According to LAK + Boltzmann transport with a constant relaxation time, cubic PtSbSe in P213 (r²SCAN geometry) (remark: the same calculation in r2SCAN missed its lab check on Hall coefficients for a constant mean free path; the mean Hall coefficient's sign depends on the scattering that is assumed) has a weak-field ordinary Hall coefficient at 295 K of -7.31 ×10⁻¹⁰ m³/C.

At the PBEsol + Boltzmann transport with a constant mean free path level, tetragonal thallium monotelluride in I4/mcm (r²SCAN geometry) (remark: the same calculation in r2SCAN missed its lab check; without dispersion, so weakly bound layers or chains may lie too far apart; a component's sign depends on the scattering that is assumed; so anisotropic that a polycrystal's value can lie far from the mean) shows an ordinary R_H (B ∥ a, B → 0, 295 K) of 14.7 ×10⁻¹⁰ m³/C, an ordinary part of the weak-field Hall coefficient at 295 K for H//c (R_H < 0 if electron-like) of 0.674 ×10⁻¹⁰ m³/C and a 295 K ordinary Hall coeff. (low field, avg. over directions, − for electrons, + for holes) of 10.0 ×10⁻¹⁰ m³/C.

According to LAK + Boltzmann transport with a constant relaxation time, cubic La3TlC in Pm-3m (r²SCAN geometry) (remark: the same calculation in r2SCAN missed its lab check on Hall coefficients for a constant mean free path) has a weak-field ordinary Hall coefficient at 295 K of 15.6 ×10⁻¹⁰ m³/C.

At the HSE06 + Boltzmann transport with a constant relaxation time level, Mn5Si3-type Zr5Si3 in P63/mcm (r²SCAN geometry) (remark: the same calculation in r2SCAN missed its lab check on Hall coefficients for a constant mean free path; a component's sign depends on the scattering that is assumed) shows an ordinary R_H (B ∥ a, B → 0, 295 K) of 1.29 ×10⁻¹⁰ m³/C, an ordinary part of the weak-field Hall coefficient at 295 K for H//c (R_H < 0 if electron-like) of 14.6 ×10⁻¹⁰ m³/C and a 295 K ordinary Hall coeff. (low field, avg. over directions, − for electrons, + for holes) of 5.73 ×10⁻¹⁰ m³/C.

At the r2SCAN + Boltzmann transport with electron-phonon scattering level, 4H-metallic silver in P63/mmc (remark: this method missed its lab check on Hall coefficients for a constant mean free path) shows an ordinary R_H (B ∥ a, B → 0, 295 K) of -1.00 ×10⁻¹⁰ m³/C, an ordinary part of the weak-field Hall coefficient at 295 K for H//c (R_H < 0 if electron-like) of -0.758 ×10⁻¹⁰ m³/C, a 295 K ordinary Hall coeff. (low field, avg. over directions, − for electrons, + for holes) of -0.921 ×10⁻¹⁰ m³/C and a phonon-limited Hall mobility at 295 K from direction-averaged transport coefficients of 48 cm²/(V s).

According to PBEsol + Boltzmann transport with a constant relaxation time, triclinic Rh3Ga5 in P-1 (structure optimized with r2SCAN, axes chosen so that c > b > a) (remark: the same calculation in r2SCAN missed its lab check on Hall coefficients for a constant mean free path; a component's sign depends on the scattering that is assumed) has a 295 K ordinary Hall coeff. (low field, avg. over directions, − for electrons, + for holes) of 22.4 ×10⁻¹⁰ m³/C.

According to LAK + Boltzmann transport with a constant mean free path, Pd3Si in Pnma (r2SCAN structure, axes c < a < b) (remark: the same calculation in r2SCAN missed its lab check) has an ordinary R_H (B ∥ a, B → 0, 295 K) of 7.35 ×10⁻¹⁰ m³/C, a low-field ordinary Hall constant at 295 K for a field applied along the b direction (positive if hole-like) of -11.9 ×10⁻¹⁰ m³/C, an ordinary part of the weak-field Hall coefficient at 295 K for H//c (R_H < 0 if electron-like) of 6.32 ×10⁻¹⁰ m³/C and a 295 K ordinary Hall coeff. (low field, avg. over directions, − for electrons, + for holes) of 0.583 ×10⁻¹⁰ m³/C.

At the r2SCAN + SOC + Boltzmann transport with a constant relaxation time level, AlB2-type BaGa2 (r²SCAN geometry) (remark: the same calculation in r2SCAN missed its lab check on Hall coefficients for a constant mean free path; the mean Hall coefficient's sign depends on the scattering that is assumed; so anisotropic that a polycrystal's value can lie far from the mean) shows an ordinary R_H (B ∥ a, B → 0, 295 K) of -11.4 ×10⁻¹⁰ m³/C, an ordinary part of the weak-field Hall coefficient at 295 K for H//c (R_H < 0 if electron-like) of 37.5 ×10⁻¹⁰ m³/C and a 295 K ordinary Hall coeff. (low field, avg. over directions, − for electrons, + for holes) of 4.90 ×10⁻¹⁰ m³/C.

At the PBEsol + Boltzmann transport with a constant relaxation time level, LuPd2Si2 in I4/mmm (r2SCAN structure) (remark: the same calculation in r2SCAN missed its lab check on Hall coefficients for a constant mean free path) shows an ordinary R_H (B ∥ a, B → 0, 295 K) of 0.985 ×10⁻¹⁰ m³/C, an ordinary part of the weak-field Hall coefficient at 295 K for H//c (R_H < 0 if electron-like) of -0.803 ×10⁻¹⁰ m³/C and a 295 K ordinary Hall coeff. (low field, avg. over directions, − for electrons, + for holes) of 0.389 ×10⁻¹⁰ m³/C.

At the PBEsol + Boltzmann transport with a constant mean free path level, HfRuP in P-62m (r2SCAN structure) (remark: the same calculation in r2SCAN missed its lab check; a component's sign depends on the scattering that is assumed; so anisotropic that a polycrystal's value can lie far from the mean) shows an ordinary R_H (B ∥ a, B → 0, 295 K) of 1.41 ×10⁻¹⁰ m³/C, an ordinary part of the weak-field Hall coefficient at 295 K for H//c (R_H < 0 if electron-like) of 20.9 ×10⁻¹⁰ m³/C and a 295 K ordinary Hall coeff. (low field, avg. over directions, − for electrons, + for holes) of 7.92 ×10⁻¹⁰ m³/C.

According to HSE06 + Boltzmann transport with a constant relaxation time, tetragonal LaAuBi2 in P4/nmm (r²SCAN geometry) (remark: the same calculation in r2SCAN missed its lab check on Hall coefficients for a constant mean free path; without dispersion, so weakly bound layers or chains may lie too far apart; may not be converged; so anisotropic that a polycrystal's value can lie far from the mean) has an ordinary R_H (B ∥ a, B → 0, 295 K) of -6.09 ×10⁻¹⁰ m³/C, an ordinary part of the weak-field Hall coefficient at 295 K for H//c (R_H < 0 if electron-like) of -0.972 ×10⁻¹⁰ m³/C and a 295 K ordinary Hall coeff. (low field, avg. over directions, − for electrons, + for holes) of -4.39 ×10⁻¹⁰ m³/C.

According to r2SCAN + Boltzmann transport with a constant mean free path, orthorhombic nickel monosilicide in Pmmn (structure optimized with r2SCAN, axes chosen so that c > b > a) (remark: this method missed its lab check; the mean Hall coefficient's sign depends on the scattering that is assumed) has an ordinary R_H (B ∥ a, B → 0, 295 K) of -1.37 ×10⁻¹⁰ m³/C, a low-field ordinary Hall constant at 295 K for a field applied along the b direction (positive if hole-like) of -3.79 ×10⁻¹⁰ m³/C, an ordinary part of the weak-field Hall coefficient at 295 K for H//c (R_H < 0 if electron-like) of 0.142 ×10⁻¹⁰ m³/C and a 295 K ordinary Hall coeff. (low field, avg. over directions, − for electrons, + for holes) of -1.67 ×10⁻¹⁰ m³/C.

At the LAK + Boltzmann transport with a constant relaxation time level, MoSi2-type Zr2Cu (r²SCAN geometry) (remark: the same calculation in r2SCAN missed its lab check on Hall coefficients for a constant mean free path; the lattice has imaginary phonons at 295 K in one or more functionals; the mean Hall coefficient's sign depends on the scattering that is assumed) shows an ordinary R_H (B ∥ a, B → 0, 295 K) of 1.94 ×10⁻¹⁰ m³/C, an ordinary part of the weak-field Hall coefficient at 295 K for H//c (R_H < 0 if electron-like) of -0.947 ×10⁻¹⁰ m³/C and a 295 K ordinary Hall coeff. (low field, avg. over directions, − for electrons, + for holes) of 0.979 ×10⁻¹⁰ m³/C.

According to r2SCAN + SOC + Boltzmann transport with a constant relaxation time, orthorhombic La2InSi2 in Pbam (relaxed using the r2SCAN functional, c the shortest axis and b the longest) (remark: the same calculation in r2SCAN missed its lab check on Hall coefficients for a constant mean free path; a component's sign depends on the scattering that is assumed; so anisotropic that a polycrystal's value can lie far from the mean) has an ordinary R_H (B ∥ a, B → 0, 295 K) of -2.77 ×10⁻¹⁰ m³/C, a low-field ordinary Hall constant at 295 K for a field applied along the b direction (positive if hole-like) of 2.72 ×10⁻¹⁰ m³/C, an ordinary part of the weak-field Hall coefficient at 295 K for H//c (R_H < 0 if electron-like) of 29.8 ×10⁻¹⁰ m³/C and a 295 K ordinary Hall coeff. (low field, avg. over directions, − for electrons, + for holes) of 9.92 ×10⁻¹⁰ m³/C.

According to LAK + Boltzmann transport with a constant mean free path, C40 vanadium disilicide (r²SCAN geometry) (remark: the same calculation in r2SCAN missed its lab check) has an ordinary R_H (B ∥ a, B → 0, 295 K) of -1.18 ×10⁻¹⁰ m³/C, an ordinary part of the weak-field Hall coefficient at 295 K for H//c (R_H < 0 if electron-like) of 2.27 ×10⁻¹⁰ m³/C and a 295 K ordinary Hall coeff. (low field, avg. over directions, − for electrons, + for holes) of -0.028 ×10⁻¹⁰ m³/C.

According to HSE06 + Boltzmann transport with a constant mean free path, NaAuGe in Imm2 (r2SCAN structure, axes a < b < c) (remark: the same calculation in r2SCAN missed its lab check; so anisotropic that a polycrystal's value can lie far from the mean) has an ordinary R_H (B ∥ a, B → 0, 295 K) of 2.11 ×10⁻¹⁰ m³/C, a low-field ordinary Hall constant at 295 K for a field applied along the b direction (positive if hole-like) of 2.08 ×10⁻¹⁰ m³/C, an ordinary part of the weak-field Hall coefficient at 295 K for H//c (R_H < 0 if electron-like) of 4.50 ×10⁻¹⁰ m³/C and a 295 K ordinary Hall coeff. (low field, avg. over directions, − for electrons, + for holes) of 2.90 ×10⁻¹⁰ m³/C.

According to PBEsol + Boltzmann transport with a constant relaxation time, orthorhombic Cs5Cd2Tl11 in Amm2 (r²SCAN geometry, a < c < b setting) (remark: the same calculation in r2SCAN missed its lab check on Hall coefficients for a constant mean free path; so anisotropic that a polycrystal's value can lie far from the mean) has an ordinary R_H (B ∥ a, B → 0, 295 K) of 13.9 ×10⁻¹⁰ m³/C, a low-field ordinary Hall constant at 295 K for a field applied along the b direction (positive if hole-like) of 21.9 ×10⁻¹⁰ m³/C, an ordinary part of the weak-field Hall coefficient at 295 K for H//c (R_H < 0 if electron-like) of 14.1 ×10⁻¹⁰ m³/C and a 295 K ordinary Hall coeff. (low field, avg. over directions, − for electrons, + for holes) of 16.6 ×10⁻¹⁰ m³/C.

According to r2SCAN + SOC + Boltzmann transport with a constant mean free path, Heusler Cu2HfAl (r²SCAN geometry) (remark: the same calculation in r2SCAN missed its lab check) has a weak-field ordinary Hall coefficient at 295 K of -2.25 ×10⁻¹⁰ m³/C.

At the HSE06 + Boltzmann transport with a constant relaxation time level, Hf2In5 in P4/mbm (r2SCAN structure) (remark: the same calculation in r2SCAN missed its lab check on Hall coefficients for a constant mean free path; so anisotropic that a polycrystal's value can lie far from the mean) shows an ordinary R_H (B ∥ a, B → 0, 295 K) of 6.76 ×10⁻¹⁰ m³/C, an ordinary part of the weak-field Hall coefficient at 295 K for H//c (R_H < 0 if electron-like) of 2.84 ×10⁻¹⁰ m³/C and a 295 K ordinary Hall coeff. (low field, avg. over directions, − for electrons, + for holes) of 5.45 ×10⁻¹⁰ m³/C.

According to r2SCAN + SOC + Boltzmann transport with a constant relaxation time, orthorhombic RhSb in Pnma (relaxed using the r2SCAN functional, b the shortest axis and c the longest) (remark: the same calculation in r2SCAN missed its lab check on Hall coefficients for a constant mean free path; the mean Hall coefficient's sign depends on the scattering that is assumed) has an ordinary R_H (B ∥ a, B → 0, 295 K) of 3.73 ×10⁻¹⁰ m³/C, a low-field ordinary Hall constant at 295 K for a field applied along the b direction (positive if hole-like) of -4.58 ×10⁻¹⁰ m³/C, an ordinary part of the weak-field Hall coefficient at 295 K for H//c (R_H < 0 if electron-like) of 8.03 ×10⁻¹⁰ m³/C and a 295 K ordinary Hall coeff. (low field, avg. over directions, − for electrons, + for holes) of 2.39 ×10⁻¹⁰ m³/C.

According to r2SCAN + SOC + Boltzmann transport with a constant relaxation time, orthorhombic Y2CuGe6 in Amm2 (relaxed using the r2SCAN functional, b the shortest axis and c the longest) (remark: the same calculation in r2SCAN missed its lab check on Hall coefficients for a constant mean free path) has an ordinary R_H (B ∥ a, B → 0, 295 K) of 2.88 ×10⁻¹⁰ m³/C, a low-field ordinary Hall constant at 295 K for a field applied along the b direction (positive if hole-like) of 8.79 ×10⁻¹⁰ m³/C, an ordinary part of the weak-field Hall coefficient at 295 K for H//c (R_H < 0 if electron-like) of 1.79 ×10⁻¹⁰ m³/C and a 295 K ordinary Hall coeff. (low field, avg. over directions, − for electrons, + for holes) of 4.49 ×10⁻¹⁰ m³/C.

At the r2SCAN + SOC + Boltzmann transport with a constant mean free path level, orthorhombic YRhGe in Pnma (relaxed using the r2SCAN functional, b the shortest axis and c the longest) (remark: the same calculation in r2SCAN missed its lab check) shows an ordinary R_H (B ∥ a, B → 0, 295 K) of 3.16 ×10⁻¹⁰ m³/C, a low-field ordinary Hall constant at 295 K for a field applied along the b direction (positive if hole-like) of 2.48 ×10⁻¹⁰ m³/C, an ordinary part of the weak-field Hall coefficient at 295 K for H//c (R_H < 0 if electron-like) of -4.33 ×10⁻¹⁰ m³/C and a 295 K ordinary Hall coeff. (low field, avg. over directions, − for electrons, + for holes) of 0.437 ×10⁻¹⁰ m³/C.

At the LAK + Boltzmann transport with a constant relaxation time level, Na2PdH2 in I4/mmm (r2SCAN structure) (remark: the same calculation in r2SCAN missed its lab check on Hall coefficients for a constant mean free path; so anisotropic that a polycrystal's value can lie far from the mean) shows an ordinary R_H (B ∥ a, B → 0, 295 K) of -210 ×10⁻¹⁰ m³/C, an ordinary part of the weak-field Hall coefficient at 295 K for H//c (R_H < 0 if electron-like) of -26.6 ×10⁻¹⁰ m³/C and a 295 K ordinary Hall coeff. (low field, avg. over directions, − for electrons, + for holes) of -149 ×10⁻¹⁰ m³/C.

At the LAK + Boltzmann transport with a constant mean free path level, YOsB4 in Pbam (r2SCAN structure, axes c < a < b) (remark: the same calculation in r2SCAN missed its lab check) shows an ordinary R_H (B ∥ a, B → 0, 295 K) of -8.46 ×10⁻¹⁰ m³/C, a low-field ordinary Hall constant at 295 K for a field applied along the b direction (positive if hole-like) of -9.57 ×10⁻¹⁰ m³/C, an ordinary part of the weak-field Hall coefficient at 295 K for H//c (R_H < 0 if electron-like) of -8.72 ×10⁻¹⁰ m³/C and a 295 K ordinary Hall coeff. (low field, avg. over directions, − for electrons, + for holes) of -8.92 ×10⁻¹⁰ m³/C.

At the r2SCAN + SOC + Boltzmann transport with a constant mean free path level, YPtP in P-6m2 (r2SCAN structure) (remark: the same calculation in r2SCAN missed its lab check; a component's sign depends on the scattering that is assumed) shows an ordinary R_H (B ∥ a, B → 0, 295 K) of -1.19 ×10⁻¹⁰ m³/C, an ordinary part of the weak-field Hall coefficient at 295 K for H//c (R_H < 0 if electron-like) of 10.6 ×10⁻¹⁰ m³/C and a 295 K ordinary Hall coeff. (low field, avg. over directions, − for electrons, + for holes) of 2.75 ×10⁻¹⁰ m³/C.

According to LAK + Boltzmann transport with a constant mean free path, cubic LuPb3 in Pm-3m (r²SCAN geometry) (remark: the same calculation in r2SCAN missed its lab check) has a weak-field ordinary Hall coefficient at 295 K of 2.33 ×10⁻¹⁰ m³/C.

At the LAK + Boltzmann transport with a constant relaxation time level, tetragonal LuNiBC in P4/nmm (r²SCAN geometry) (remark: the same calculation in r2SCAN missed its lab check on Hall coefficients for a constant mean free path; a component's sign depends on the scattering that is assumed) shows an ordinary R_H (B ∥ a, B → 0, 295 K) of -7.14 ×10⁻¹⁰ m³/C, an ordinary part of the weak-field Hall coefficient at 295 K for H//c (R_H < 0 if electron-like) of -1.02 ×10⁻¹⁰ m³/C and a 295 K ordinary Hall coeff. (low field, avg. over directions, − for electrons, + for holes) of -5.10 ×10⁻¹⁰ m³/C.

At the LAK + Boltzmann transport with a constant mean free path level, orthorhombic BaCu2P4 in Fddd (structure optimized with r2SCAN, axes chosen so that c > b > a) (remark: the same calculation in r2SCAN missed its lab check) shows an ordinary R_H (B ∥ a, B → 0, 295 K) of -22.7 ×10⁻¹⁰ m³/C, a low-field ordinary Hall constant at 295 K for a field applied along the b direction (positive if hole-like) of 24.6 ×10⁻¹⁰ m³/C, an ordinary part of the weak-field Hall coefficient at 295 K for H//c (R_H < 0 if electron-like) of -4.84 ×10⁻¹⁰ m³/C and a 295 K ordinary Hall coeff. (low field, avg. over directions, − for electrons, + for holes) of -0.985 ×10⁻¹⁰ m³/C.

According to r2SCAN + SOC + Boltzmann transport with a constant mean free path, orthorhombic CaPdCd2 in Pnma (relaxed using the r2SCAN functional, c the shortest axis and b the longest) (remark: the same calculation in r2SCAN missed its lab check; the mean Hall coefficient's sign depends on the scattering that is assumed) has an ordinary R_H (B ∥ a, B → 0, 295 K) of -0.400 ×10⁻¹⁰ m³/C, a low-field ordinary Hall constant at 295 K for a field applied along the b direction (positive if hole-like) of -1.01 ×10⁻¹⁰ m³/C, an ordinary part of the weak-field Hall coefficient at 295 K for H//c (R_H < 0 if electron-like) of 3.69 ×10⁻¹⁰ m³/C and a 295 K ordinary Hall coeff. (low field, avg. over directions, − for electrons, + for holes) of 0.761 ×10⁻¹⁰ m³/C.

At the r2SCAN + Boltzmann transport with a constant mean free path level, orthorhombic W3NiB3 in Cmcm (structure optimized with r2SCAN, axes chosen so that c > b > a) (remark: this method missed its lab check) shows an ordinary R_H (B ∥ a, B → 0, 295 K) of -3.56 ×10⁻¹⁰ m³/C, a low-field ordinary Hall constant at 295 K for a field applied along the b direction (positive if hole-like) of -1.03 ×10⁻¹⁰ m³/C, an ordinary part of the weak-field Hall coefficient at 295 K for H//c (R_H < 0 if electron-like) of -2.05 ×10⁻¹⁰ m³/C and a 295 K ordinary Hall coeff. (low field, avg. over directions, − for electrons, + for holes) of -2.22 ×10⁻¹⁰ m³/C.

According to r2SCAN + SOC + Boltzmann transport with a constant relaxation time, D022 NbPd3 in I4/mmm (r2SCAN structure) (remark: the same calculation in r2SCAN missed its lab check on Hall coefficients for a constant mean free path) has an ordinary R_H (B ∥ a, B → 0, 295 K) of 2.60 ×10⁻¹⁰ m³/C, an ordinary part of the weak-field Hall coefficient at 295 K for H//c (R_H < 0 if electron-like) of 4.36 ×10⁻¹⁰ m³/C and a 295 K ordinary Hall coeff. (low field, avg. over directions, − for electrons, + for holes) of 3.19 ×10⁻¹⁰ m³/C.

According to HSE06 + Boltzmann transport with a constant relaxation time, β-MoGe2 in I4/mmm (r2SCAN structure) (remark: the same calculation in r2SCAN missed its lab check on Hall coefficients for a constant mean free path; the mean Hall coefficient's sign depends on the scattering that is assumed) has an ordinary R_H (B ∥ a, B → 0, 295 K) of -11.6 ×10⁻¹⁰ m³/C, an ordinary part of the weak-field Hall coefficient at 295 K for H//c (R_H < 0 if electron-like) of 91.8 ×10⁻¹⁰ m³/C and a 295 K ordinary Hall coeff. (low field, avg. over directions, − for electrons, + for holes) of 22.9 ×10⁻¹⁰ m³/C.